Simulation summary

Q: What does ωB97X-D3(BJ) give for the product-side complex on the gas-phase ligand-exchange pathway from HfF4 + AlH3 to HfHF3 + AlH2F (singlet state)?
A: The Al-F distance (bond that the reaction forms) is 1.81 Å and the Al-F Mayer bond order (bond that the reaction forms) is 0.60.

Q: What does ωB97X-D3(BJ) give for the gas-phase abstraction reaction of AlF3 with SiH3 to give AlF2 and SiH3F?
A: The Al-F distance (reacting bond in the first reactant) is 1.64 Å, the Al-F Mayer bond order (reacting bond in the first reactant) is 1.15 and the Hirshfeld charge on the Al in the first reactant is 0.86 e.

Task: estimate the ωB97X-D3(BJ) result for the reactant complex (RC) for the ligand-exchange reaction WF6 + AlH(CH3)2 → WHF5 + Al(CH3)2F in the gas phase (singlet state).
Answer: Al-F distance (bond that the reaction forms) 2.23 Å and Al-F Mayer bond order (bond that the reaction forms) 0.14

Task: estimate the PBE0-D3(BJ) result for gaseous AlF2I.
Answer: Al-F distance (centre to ligand) 1.633 Å, Al-I distance (centre to ligand) 2.428 Å, intrinsic atomic orbital charge on the central Al 1.37 e and Bader charge on the central Al 2.45 e

Task: estimate the ωB97X-D3(BJ) result for the gas-phase abstraction reaction of AlF3 with SiCl3 to give AlF2 and SiCl3F.
Answer: Al-F distance (reacting bond in the first reactant) 1.64 Å, Al-F Mayer bond order (reacting bond in the first reactant) 1.15 and Hirshfeld charge on the Al in the first reactant 0.86 e

Q: What does ωB97X-D3(BJ) give for gaseous AlFI⁻ (singlet, anion of: fluoroiodoaluminium)?
A: The Al-F distance is 1.715 Å, the Al-I distance is 2.753 Å and the F-Al-I angle is 97 degrees.

Q: What does ωB97X-D3(BJ) give for the reactant complex (RC) for the ligand-exchange reaction ReF6 + Al(CH3)3 → Re(CH3)F5 + Al(CH3)2F in the gas phase (calculated as a doublet)?
A: The Al-F distance (bond that the reaction forms) is 2.22 Å and the Al-F Mayer bond order (bond that the reaction forms) is 0.14.

Q: What does ωB97X-D3(BJ) give for a reaction intermediate of AlF3 + AlI3 → AlF2I + AlFI2 (ligand exchange, gas phase) (singlet state, old and new bonds both present)?
A: The Al-F distance (bond that the reaction breaks) is 1.79 Å, the Al-F Mayer bond order (bond that the reaction breaks) is 0.64, the Al-I distance (bond that the reaction breaks) is 2.62 Å, the Al-I Mayer bond order (bond that the reaction breaks) is 0.73, the Al-I distance (bond that the reaction forms) is 2.58 Å and the Al-I Mayer bond order (bond that the reaction forms) is 0.74.

Q: What does ωB97X-D3(BJ) give for the product-side complex on the gas-phase ligand-exchange pathway from GaF3 + Al(C2H5)3 to Ga(C2H5)F2 + Al(C2H5)2F (singlet state)?
A: The Al-F distance (bond that the reaction forms) is 1.83 Å and the Al-F Mayer bond order (bond that the reaction forms) is 0.58.

Q: What does ωB97X-D3(BJ) give for the reactant complex of the gas-phase ligand exchange WF6 + Al(CH3)2Cl → WClF5 + Al(CH3)2F (singlet)?
A: The Al-F distance (bond that the reaction forms) is 2.15 Å and the Al-F Mayer bond order (bond that the reaction forms) is 0.19.

Q: What does ωB97X-D3(BJ) give for the product-side complex on the gas-phase ligand-exchange pathway from AlF3 + AlH(CH3)2 to AlHF2 + Al(CH3)2F (singlet state)?
A: The Al-F distance (bond that the reaction forms) is 1.86 Å and the Al-F Mayer bond order (bond that the reaction forms) is 0.52.

Q: What does ωB97X-D3(BJ) give for the product-side complex on the gas-phase ligand-exchange pathway from MoF6 + AlCl3 to MoClF5 + AlCl2F (singlet state)?
A: The Al-F distance (bond that the reaction forms) is 1.77 Å and the Al-F Mayer bond order (bond that the reaction forms) is 0.66.

Task: estimate the ωB97X-D3(BJ) result for the AlF3 + H2O2 → Al(OOH)F2 + HF protolysis transition state in the gas phase (singlet reaction channel).
Answer: Al-F distance (breaking bond) 2.00 Å, Al-F Mayer bond order (breaking bond) 0.40, H-O distance (breaking bond) 1.97 Å, H-O Mayer bond order (breaking bond) 0.04, Al-O distance (forming bond) 1.76 Å and Al-O Mayer bond order (forming bond) 1.04

Task: estimate the ωB97X-D3(BJ) result for the reactant complex (RC) for the ligand-exchange reaction WF6 + AlCl3 → WClF5 + AlCl2F in the gas phase (singlet state).
Answer: Al-F distance (bond that the reaction forms) 1.96 Å and Al-F Mayer bond order (bond that the reaction forms) 0.37

Task: estimate the ωB97X-D3(BJ) result for the SiF4 + AlCl3 → SiClF3 + AlCl2F ligand-exchange transition state in the gas phase (singlet reaction channel).
Answer: Al-F distance (forming bond) 1.81 Å and Al-F Mayer bond order (forming bond) 0.59

Task: estimate the ωB97X-D3(BJ) result for the WF6 + Al(C2H5)3 → W(C2H5)F5 + Al(C2H5)2F ligand-exchange transition state in the gas phase (singlet reaction channel).
Answer: Al-F distance (forming bond) 1.97 Å and Al-F Mayer bond order (forming bond) 0.31

Task: estimate the ωB97X-D3(BJ) result for the product-side complex on the gas-phase ligand-exchange pathway from AlF3 + Al(CH3)2Cl to AlClF2 + Al(CH3)2F (singlet state).
Answer: Al-F distance (bond that the reaction breaks) 1.78 Å, Al-F Mayer bond order (bond that the reaction breaks) 0.68, Al-Cl distance (bond that the reaction breaks) 4.22 Å, Al-Cl Mayer bond order (bond that the reaction breaks) 0.00, Al-Cl distance (bond that the reaction forms) 2.07 Å and Al-Cl Mayer bond order (bond that the reaction forms) 1.22